Computed values

β-phase Si3N4(0001) with 6.0 OH and 6.0 NH per square nanometre and HfCl4 adsorbed on it, molecularly adsorbed at 0.67 per nm²
functional: r²SCAN+rVV10
remark: the surface is metastable, as it has a lower form; a bond of the surface opens
shortest Hf(adsorbate)-O(surface) bond length: 1.96 angstrom
shortest O-H···Cl hydrogen bond length, from surface H to acceptor Cl: 2.13 angstrom
largest Δd(Hf-Cl) on adsorption: 0.202 angstrom

bare W(100), one impact of a neutral 25 eV He atom, incident along the normal, on a line that passes 0.19 Å from W 1.5 Å below the top and 0.21 Å from W 4.7 Å below the top, slab at 0 K, depths below the host's highest atom, negative above it
functional: r²SCAN molecular dynamics
remark: one trajectory, not a mean
lattice kinetic energy of the slab at time 0.4 fs: 0.00 eV
lattice kinetic energy of the slab at time 2.3 fs: 0.00 eV
lattice kinetic energy of the slab at time 4.1 fs: 0.00 eV
lattice kinetic energy of the slab at time 6.1 fs: 0.00 eV
lattice kinetic energy of the slab at time 8.1 fs: 0.00 eV
lattice kinetic energy of the slab at time 10.3 fs: 0.08 eV